Calculated properties

Crystal	System	Theory	Remark	Mean length of the C-Co bonds to the surface [Å]	Mean length of the C-O bonds to the surface [Å]	Mean Bader charge of a molecule's largest adsorbed fragment [e]	Change in the cell's dipole moment from the uninhibited surface (positive if its positive end points outward) [e Å]
OH-covered wurtzite CoO(0001) (5.7 bridging OH/nm²) as a model for the native oxide on Co	inhibitor layer of 3-hexyne (bound by hexyne + H* → C6H11*), inhibitor coverage 0.7 nm⁻² (molecules), 1.40 nm² cell	r2SCAN+rVV10	this layer may not form	2.14	1.29	0.63	0.12